Relaxed structures from a DFT study of CH3CH(CH3)OH adsorbed on Mo(110) precovered with 1.7 C6H6 per nm²

They can include metastable forms and reference structures, such as a clean host or a free molecule. Learned potentials proposed many of the starting structures, and made any amorphous part.

A slab (C21H26Mo100O), relaxed in rev-vdW-DF2 with the first 50 atoms held:
148
Lattice="13.6343 0 0 -4.5448 12.8545 0 0 0 25" pbc="T T F"
Mo 0 0 6
Mo 2.727 0 6
Mo 5.454 0 6
Mo 8.181 0 6
Mo 10.907 0 6
Mo -0.909 2.571 6
Mo 1.818 2.571 6
Mo 4.545 2.571 6
Mo 7.272 2.571 6
Mo 9.998 2.571 6
Mo -1.818 5.142 6
Mo 0.909 5.142 6
Mo 3.636 5.142 6
Mo 6.363 5.142 6
Mo 9.089 5.142 6
Mo -2.727 7.713 6
Mo 0 7.713 6
Mo 2.727 7.713 6
Mo 5.454 7.713 6
Mo 8.181 7.713 6
Mo -3.636 10.284 6
Mo -0.909 10.284 6
Mo 1.818 10.284 6
Mo 4.545 10.284 6
Mo 7.272 10.284 6
Mo 0.909 1.286 8.226
Mo 3.636 1.286 8.226
Mo 6.363 1.286 8.226
Mo 9.089 1.286 8.226
Mo 11.816 1.286 8.226
Mo 0 3.856 8.226
Mo 2.727 3.856 8.226
Mo 5.454 3.856 8.226
Mo 8.181 3.856 8.226
Mo 10.907 3.856 8.226
Mo -0.909 6.427 8.226
Mo 1.818 6.427 8.226
Mo 4.545 6.427 8.226
Mo 7.272 6.427 8.226
Mo 9.999 6.427 8.226
Mo -1.818 8.998 8.226
Mo 0.909 8.998 8.226
Mo 3.636 8.998 8.226
Mo 6.363 8.998 8.226
Mo 9.089 8.998 8.226
Mo -2.727 11.569 8.226
Mo 0 11.569 8.226
Mo 2.727 11.569 8.226
Mo 5.454 11.569 8.226
Mo 8.181 11.569 8.226
Mo 13.623 0.002 10.432
Mo -0.885 2.571 10.448
Mo 1.817 2.587 10.437
Mo 3.634 5.147 10.437
Mo 9.091 5.136 10.425
Mo 11.802 5.152 10.447
Mo -2.725 7.714 10.439
Mo 5.449 7.726 10.441
Mo -0.908 10.281 10.442
Mo 0.908 12.848 10.444
Mo 2.716 0.01 10.469
Mo 8.162 0.017 10.456
Mo 4.54 2.567 10.48
Mo 7.261 2.58 10.455
Mo 10.016 2.561 10.465
Mo 0.906 5.135 10.464
Mo 6.352 5.157 10.47
Mo -0.004 7.715 10.457
Mo 2.743 7.706 10.454
Mo 8.19 7.698 10.469
Mo -3.636 10.28 10.484
Mo 1.812 10.278 10.452
Mo 4.545 10.293 10.469
Mo 7.275 10.27 10.45
Mo 6.375 12.834 10.451
Mo 3.663 1.238 12.547
Mo 7.273 6.43 12.535
Mo 9.06 1.3 12.559
Mo -0.067 3.847 12.562
Mo 10.876 3.824 12.556
Mo 5.478 3.857 12.636
Mo 8.182 3.866 12.581
Mo -0.899 6.424 12.63
Mo 1.811 6.44 12.633
Mo 0.956 9.024 12.558
Mo 6.36 9.004 12.577
Mo 9.07 8.993 12.645
Mo 3.631 9.053 12.578
Mo -2.693 11.57 12.571
Mo 0.002 11.565 12.588
Mo 2.722 11.581 12.577
Mo 5.438 11.597 12.581
Mo 0.896 1.279 12.664
Mo 6.352 1.264 12.726
Mo 11.797 1.308 12.729
Mo 2.724 3.847 12.695
Mo 9.994 6.392 12.709
Mo 4.556 6.456 12.717
Mo -1.817 9.011 12.739
Mo 8.172 11.593 12.711
C -3.899 12.391 14.629
C 0.861 0.965 14.85
C -0.289 1.826 14.801
C 4.184 3.836 14.755
C 5.048 5.015 14.763
C 2.196 5.325 14.771
C -2.114 6.34 14.79
C 3.059 6.495 14.797
C -1.288 7.537 14.794
C 9.474 7.735 14.781
C 10.3 8.939 14.778
C 11.992 1.285 14.914
C 2.756 3.999 14.902
C 4.484 6.332 14.935
C 10.09 6.442 14.931
C -1.9 8.836 14.941
H -3.025 11.762 14.9
C 8.416 11.815 14.892
C 7.287 12.7 14.878
O 6.502 1.495 15.027
H 7.329 2.035 15.001
H -0.163 2.87 15.124
H 4.614 2.899 15.114
H 6.078 4.883 15.109
H -1.66 5.401 15.119
H 1.167 5.448 15.123
H -0.255 7.447 15.144
H 2.638 7.441 15.146
H 8.442 7.829 15.13
H 9.851 9.843 15.182
H 6.323 12.298 15.211
H 1.782 1.291 15.336
H 11.217 1.89 15.39
H 2.185 3.238 15.434
H 9.536 5.629 15.399
H 5.067 7.109 15.427
H 8.304 10.855 15.398
H 0.725 11.946 15.389
H -1.361 9.624 15.468
H 3.282 11.999 15.566
H 4.307 0.457 16.025
C 6.457 0.681 16.25
C 0.655 12.692 16.2
H 8.619 0.503 16.409
C 3.18 12.714 16.4
H 6.378 1.407 17.08
H 0.531 12.159 17.155
H 3.152 12.152 17.346

A slab (C21H26Mo100O), relaxed in rev-vdW-DF2 with the first 50 atoms held:
148
Lattice="13.6343 0 0 -4.5448 12.8545 0 0 0 25" pbc="T T F"
Mo 0 0 6
Mo 2.727 0 6
Mo 5.454 0 6
Mo 8.181 0 6
Mo 10.907 0 6
Mo -0.909 2.571 6
Mo 1.818 2.571 6
Mo 4.545 2.571 6
Mo 7.272 2.571 6
Mo 9.998 2.571 6
Mo -1.818 5.142 6
Mo 0.909 5.142 6
Mo 3.636 5.142 6
Mo 6.363 5.142 6
Mo 9.089 5.142 6
Mo -2.727 7.713 6
Mo 0 7.713 6
Mo 2.727 7.713 6
Mo 5.454 7.713 6
Mo 8.181 7.713 6
Mo -3.636 10.284 6
Mo -0.909 10.284 6
Mo 1.818 10.284 6
Mo 4.545 10.284 6
Mo 7.272 10.284 6
Mo 0.909 1.286 8.226
Mo 3.636 1.286 8.226
Mo 6.363 1.286 8.226
Mo 9.089 1.286 8.226
Mo 11.816 1.286 8.226
Mo 0 3.856 8.226
Mo 2.727 3.856 8.226
Mo 5.454 3.856 8.226
Mo 8.181 3.856 8.226
Mo 10.907 3.856 8.226
Mo -0.909 6.427 8.226
Mo 1.818 6.427 8.226
Mo 4.545 6.427 8.226
Mo 7.272 6.427 8.226
Mo 9.999 6.427 8.226
Mo -1.818 8.998 8.226
Mo 0.909 8.998 8.226
Mo 3.636 8.998 8.226
Mo 6.363 8.998 8.226
Mo 9.089 8.998 8.226
Mo -2.727 11.569 8.226
Mo 0 11.569 8.226
Mo 2.727 11.569 8.226
Mo 5.454 11.569 8.226
Mo 8.181 11.569 8.226
Mo 8.183 0.006 10.441
Mo 4.54 2.571 10.442
Mo 10.011 2.573 10.441
Mo 3.653 5.132 10.442
Mo 6.358 5.139 10.446
Mo 11.806 5.133 10.442
Mo -0.004 7.716 10.434
Mo 8.182 7.724 10.433
Mo 1.818 10.281 10.426
Mo 9.079 12.85 10.444
Mo 2.717 0.016 10.454
Mo 5.449 0 10.475
Mo 10.896 0.014 10.457
Mo -0.9 2.56 10.473
Mo 1.82 2.576 10.468
Mo 7.27 2.573 10.483
Mo 9.081 5.149 10.474
Mo 0.895 5.153 10.453
Mo -2.718 7.694 10.462
Mo 2.74 7.715 10.48
Mo 5.474 7.71 10.453
Mo -3.622 10.267 10.457
Mo -0.888 10.282 10.453
Mo 4.52 10.287 10.46
Mo 7.245 10.298 10.468
Mo -2.763 11.557 12.547
Mo 3.636 1.249 12.644
Mo 6.29 1.296 12.594
Mo 11.848 1.265 12.591
Mo 0.009 3.847 12.597
Mo 8.241 3.839 12.589
Mo 2.712 3.904 12.552
Mo 10.918 3.857 12.576
Mo 1.834 6.41 12.581
Mo 9.997 6.456 12.584
Mo 3.654 9.01 12.571
Mo 6.374 8.994 12.582
Mo 9.076 8.998 12.568
Mo -0.054 11.575 12.573
Mo 8.198 11.564 12.583
Mo 0.898 1.318 12.653
Mo 9.088 1.273 12.697
Mo 5.45 3.885 12.699
Mo -0.907 6.433 12.688
Mo 7.271 6.423 12.686
Mo -1.841 9.013 12.749
Mo 0.879 9.01 12.663
Mo 2.733 11.573 12.666
Mo 5.479 11.555 12.748
Mo 4.523 6.456 12.75
C 7.454 0.428 14.615
O 2.236 1.364 14.602
C 7.105 4.729 14.622
C 0.691 7.204 14.609
C 6.09 6.978 14.835
C 0.86 8.639 14.849
C 3.94 11.044 14.829
C 9.909 0.238 14.888
H 6.559 1.039 14.867
C 8.741 1.067 14.883
H 2.035 2.301 14.861
C 5.81 4.098 14.887
H 7.998 4.116 14.874
C 4.653 4.94 14.908
C 7.267 6.158 14.877
C 4.756 6.389 14.934
C -0.596 6.572 14.883
H 1.575 6.573 14.857
C -1.761 7.406 14.876
C -1.652 8.856 14.939
C -0.326 9.449 14.859
C 5.266 11.643 14.93
C 2.751 11.848 14.857
H 10.851 0.679 15.234
H 10.926 6.967 15.212
H 6.19 8.024 15.156
H 3.859 9.996 15.151
H -0.239 10.49 15.195
H 3.707 4.51 15.255
H -0.638 5.575 15.324
H 8.183 6.539 15.331
H 1.766 9.003 15.338
H 1.845 11.47 15.335
H -2.328 12.313 15.292
H 8.778 2.042 15.371
H 5.769 3.124 15.379
H 3.974 6.957 15.446
H -2.455 9.421 15.417
H 6.063 11.078 15.418
C 2.22 0.452 15.777
H 0.069 0.524 15.9
H 4.372 0.503 15.904
C 0.941 0.667 16.556
C 3.5 0.652 16.561
H 0.901 1.68 16.987
H 3.551 1.665 16.991
H -3.661 12.797 17.383
H -0.991 12.781 17.387

A slab (C21H26Mo100O), relaxed in rev-vdW-DF2 with the first 50 atoms held:
148
Lattice="13.6343 0 0 -4.5448 12.8545 0 0 0 25" pbc="T T F"
Mo 0 0 6
Mo 2.727 0 6
Mo 5.454 0 6
Mo 8.181 0 6
Mo 10.907 0 6
Mo -0.909 2.571 6
Mo 1.818 2.571 6
Mo 4.545 2.571 6
Mo 7.272 2.571 6
Mo 9.998 2.571 6
Mo -1.818 5.142 6
Mo 0.909 5.142 6
Mo 3.636 5.142 6
Mo 6.363 5.142 6
Mo 9.089 5.142 6
Mo -2.727 7.713 6
Mo 0 7.713 6
Mo 2.727 7.713 6
Mo 5.454 7.713 6
Mo 8.181 7.713 6
Mo -3.636 10.284 6
Mo -0.909 10.284 6
Mo 1.818 10.284 6
Mo 4.545 10.284 6
Mo 7.272 10.284 6
Mo 0.909 1.286 8.226
Mo 3.636 1.286 8.226
Mo 6.363 1.286 8.226
Mo 9.089 1.286 8.226
Mo 11.816 1.286 8.226
Mo 0 3.856 8.226
Mo 2.727 3.856 8.226
Mo 5.454 3.856 8.226
Mo 8.181 3.856 8.226
Mo 10.907 3.856 8.226
Mo -0.909 6.427 8.226
Mo 1.818 6.427 8.226
Mo 4.545 6.427 8.226
Mo 7.272 6.427 8.226
Mo 9.999 6.427 8.226
Mo -1.818 8.998 8.226
Mo 0.909 8.998 8.226
Mo 3.636 8.998 8.226
Mo 6.363 8.998 8.226
Mo 9.089 8.998 8.226
Mo -2.727 11.569 8.226
Mo 0 11.569 8.226
Mo 2.727 11.569 8.226
Mo 5.454 11.569 8.226
Mo 8.181 11.569 8.226
Mo 0.016 0.005 10.449
Mo 5.438 0.006 10.448
Mo 4.549 2.565 10.436
Mo 10.001 2.557 10.438
Mo -1.81 5.139 10.44
Mo 6.383 5.147 10.449
Mo 0.894 5.15 10.441
Mo 0.004 7.712 10.438
Mo 7.281 10.277 10.449
Mo -1.816 12.839 10.445
Mo 8.165 0.014 10.456
Mo 1.812 2.57 10.476
Mo 7.264 2.588 10.466
Mo 12.71 2.569 10.46
Mo 3.654 5.132 10.454
Mo 9.102 5.128 10.467
Mo 2.725 7.713 10.467
Mo 5.444 7.708 10.455
Mo 8.159 7.715 10.452
Mo 10.903 7.714 10.476
Mo -3.637 10.297 10.456
Mo -0.893 10.27 10.466
Mo 1.827 10.276 10.45
Mo 4.566 10.28 10.467
Mo 6.381 12.842 10.472
Mo 1.832 6.38 12.55
Mo 0.92 1.261 12.564
Mo 9.117 1.278 12.569
Mo 11.84 1.276 12.589
Mo 8.191 3.819 12.592
Mo 2.716 3.885 12.588
Mo 4.535 6.434 12.585
Mo 7.276 6.411 12.575
Mo 9.965 6.427 12.578
Mo -1.764 8.991 12.572
Mo 0.907 9.018 12.644
Mo 3.634 8.98 12.62
Mo -2.702 11.555 12.584
Mo 0.039 11.559 12.58
Mo 2.75 11.578 12.553
Mo 5.42 11.602 12.61
Mo 3.663 1.27 12.682
Mo 5.457 3.852 12.685
Mo 10.916 3.856 12.686
Mo -0.888 6.392 12.692
Mo 6.381 9.005 12.695
Mo 9.137 8.971 12.739
Mo 8.19 11.553 12.688
Mo 6.383 1.264 12.751
Mo 0.027 3.825 12.751
C 3.883 3.137 14.61
C 11.059 5.543 14.617
O 2.188 8.914 14.634
C 6.621 10.774 14.625
C 12.089 3.302 14.827
C 4.87 0.882 14.9
C 6.204 1.454 14.943
C 3.7 1.707 14.867
C 6.334 2.904 14.853
H 3.007 3.782 14.855
C 5.179 3.754 14.877
C -0.219 3.902 14.941
C 10.904 4.115 14.874
C -0.124 5.349 14.925
C -1.284 6.183 14.88
H 10.164 6.157 14.863
H 2.375 7.974 14.889
C 7.654 8.535 14.873
C 8.978 9.13 14.928
C 6.471 9.341 14.88
C 9.081 10.581 14.852
H 5.733 11.399 14.879
C 7.912 11.411 14.877
H 11.996 2.255 15.149
H 7.291 3.332 15.181
H 7.566 7.492 15.2
H -3.601 11.024 15.175
H 0.213 12.703 15.244
H 2.777 1.35 15.328
H 9.993 3.728 15.333
H 5.236 4.748 15.324
H 0.818 5.784 15.274
H -1.257 7.171 15.343
H 5.561 8.949 15.333
H 1.776 10.758 15.35
H 7.955 12.399 15.338
H 7.005 0.886 15.42
H 0.568 3.334 15.444
H 9.784 8.577 15.416
H -0.185 9.325 15.757
C 1.924 9.769 15.819
H 4.014 10.175 16.181
C 0.643 9.306 16.484
C 3.139 9.787 16.72
H 0.748 8.284 16.884
H 3.37 8.781 17.107
H 0.391 9.975 17.321
H 2.949 10.444 17.582

A slab (C21H26Mo100O), relaxed in rev-vdW-DF2 with the first 50 atoms held:
148
Lattice="13.6343 0 0 -4.5448 12.8545 0 0 0 25" pbc="T T F"
Mo 0 0 6
Mo 2.727 0 6
Mo 5.454 0 6
Mo 8.181 0 6
Mo 10.907 0 6
Mo -0.909 2.571 6
Mo 1.818 2.571 6
Mo 4.545 2.571 6
Mo 7.272 2.571 6
Mo 9.998 2.571 6
Mo -1.818 5.142 6
Mo 0.909 5.142 6
Mo 3.636 5.142 6
Mo 6.363 5.142 6
Mo 9.089 5.142 6
Mo -2.727 7.713 6
Mo 0 7.713 6
Mo 2.727 7.713 6
Mo 5.454 7.713 6
Mo 8.181 7.713 6
Mo -3.636 10.284 6
Mo -0.909 10.284 6
Mo 1.818 10.284 6
Mo 4.545 10.284 6
Mo 7.272 10.284 6
Mo 0.909 1.286 8.226
Mo 3.636 1.286 8.226
Mo 6.363 1.286 8.226
Mo 9.089 1.286 8.226
Mo 11.816 1.286 8.226
Mo 0 3.856 8.226
Mo 2.727 3.856 8.226
Mo 5.454 3.856 8.226
Mo 8.181 3.856 8.226
Mo 10.907 3.856 8.226
Mo -0.909 6.427 8.226
Mo 1.818 6.427 8.226
Mo 4.545 6.427 8.226
Mo 7.272 6.427 8.226
Mo 9.999 6.427 8.226
Mo -1.818 8.998 8.226
Mo 0.909 8.998 8.226
Mo 3.636 8.998 8.226
Mo 6.363 8.998 8.226
Mo 9.089 8.998 8.226
Mo -2.727 11.569 8.226
Mo 0 11.569 8.226
Mo 2.727 11.569 8.226
Mo 5.454 11.569 8.226
Mo 8.181 11.569 8.226
Mo 10.899 0.002 10.438
Mo -0.903 2.583 10.437
Mo 0.897 5.134 10.437
Mo 6.365 5.135 10.431
Mo 2.724 7.718 10.441
Mo 8.18 7.712 10.44
Mo -3.63 10.282 10.428
Mo 4.536 10.291 10.429
Mo -1.823 12.849 10.445
Mo 5.449 0.009 10.458
Mo 13.624 0 10.461
Mo 1.82 2.57 10.456
Mo 4.563 2.569 10.451
Mo 7.298 2.56 10.483
Mo 10.023 2.572 10.454
Mo 3.629 5.15 10.456
Mo 9.067 5.146 10.458
Mo 11.792 5.161 10.485
Mo 0.009 7.694 10.46
Mo 5.448 7.721 10.475
Mo 10.894 7.728 10.454
Mo -0.894 10.264 10.469
Mo 1.833 10.284 10.466
Mo 7.264 10.285 10.472
Mo 3.625 12.847 10.478
Mo 0.925 1.29 12.586
Mo 3.61 1.271 12.592
Mo 0.022 3.839 12.573
Mo 2.724 3.826 12.573
Mo 10.923 3.847 12.577
Mo 5.432 3.868 12.572
Mo 8.19 3.881 12.571
Mo -0.894 6.426 12.583
Mo 4.56 6.371 12.582
Mo -1.83 9.007 12.572
Mo 6.332 9.015 12.568
Mo -2.739 11.592 12.593
Mo -0.046 11.574 12.575
Mo 2.678 11.582 12.57
Mo 8.238 11.565 12.584
Mo 6.322 1.314 12.696
Mo 9.064 1.308 12.727
Mo 11.82 1.286 12.682
Mo 1.814 6.421 12.682
Mo 7.273 6.44 12.698
Mo 10.021 6.413 12.744
Mo 3.612 8.988 12.682
Mo 9.087 8.995 12.69
Mo 5.451 11.592 12.674
Mo 0.89 9.027 12.752
C 3.362 7.123 14.614
C 7.495 8.179 14.636
C 7.089 12.429 14.616
C 10.633 1.827 14.838
C 0.908 7.335 14.848
H 5.548 0.223 14.872
C 11.802 1 14.877
C 9.299 1.246 14.911
C 8.538 5.944 14.852
C 2.07 6.499 14.88
H 4.238 6.485 14.863
C 9.865 6.542 14.925
C 7.348 6.747 14.888
C 9.958 7.993 14.861
C 3.535 8.557 14.868
C 1.026 8.786 14.939
H 6.613 8.794 14.9
C 8.788 8.821 14.882
C 2.353 9.367 14.902
C 5.788 11.801 14.861
H 7.976 11.812 14.875
C 4.635 12.654 14.869
O 6.065 1.056 15.013
H 10.736 2.872 15.159
H 8.459 4.9 15.181
H -0.047 6.896 15.168
H -2.732 8.442 15.194
H 3.684 12.243 15.221
H 12.728 1.376 15.316
H 5.377 3.701 15.258
H 2.016 5.496 15.307
H 2.442 10.397 15.259
H 8.5 1.811 15.392
H 10.664 5.984 15.418
H 6.455 6.362 15.384
H 4.432 8.909 15.383
H 0.222 9.351 15.415
H 8.834 9.795 15.371
H 5.74 10.838 15.373
H 3.518 1.976 15.498
H 7.005 3.355 15.92
C 5.927 3.223 16.091
C 5.558 1.759 16.201
H 3.814 0.468 16.408
C 4.063 1.539 16.353
H 5.656 3.744 17.022
H 6.094 1.309 17.057
H 3.705 2.021 17.276
